DFT results

Within r²SCAN, the (010) surface of GaAl3S6 in Pc is found to have an E_vac − E_VBM of 6.37 eV.
Cs2Te2S in Pnma, #62 was studied in HSEsol, where its computed lowest direct bandgap equals 1.80 eV, its ρ equals 4.73 g/cm3 and its energy above the lowest-energy combination of other phases equals 20 meV atom⁻¹.
Within r²SCAN, MgCa2LiN2 in R3m, #160 is found to have a bulk modulus B0 of 47 GPa.
Within r2SCAN+rVV10, the (3-10) W4Al3CoY4O24 surface in P1, #1 (spin-paired calculation) is found to have a surface formation energy of 1.33 J m⁻².